DFT results

- As1 Ga3 N1 P1 (P21): PET-OMat-S (machine-learned potential) isotropic aggregate VP 5.667 km/s, isotropic aggregate VS 3.314 km/s, Debye temperature from elastic constants 417.3 K